r2SCAN+rVV10 gives the (010) AuFeLa3 surface [No. 12] (5.7-Å-thick slab) a net magnetic moment μ of 0.09 μB per atom.
PBEsol predicts that IrFe5 [No. 123] has a net magnetic moment μ of 1.92 μB per atom.
HSEsol predicts that Cu4Ni4Pd [No. 139] has a net magnetic moment μ of 0.30 μB per atom.
MS-B86bl predicts that Al2Ag3Cu3Ni2 [No. 6] has a net magnetic moment μ of 0.08 μB per atom.
HSE06 gives NiPd5 [No. 123] a net magnetic moment μ of 0.52 μB per atom.
r²SCAN predicts that paramontroseite VO2 [No. 62] has a net magnetic moment μ of 0.33 μB per atom.
HSE06 gives the (100) surface of SrNi2ZnF8 [Cmmm] (10.2 Å film) a net magnetic moment μ of 0.33 μB per atom.
r2SCAN+rVV10 gives the (100) MnTl2SiSe4 surface [No. 121] (4.0-Å-thick slab) (remark: not the ground state) a net magnetic moment μ of 0.62 μB per atom.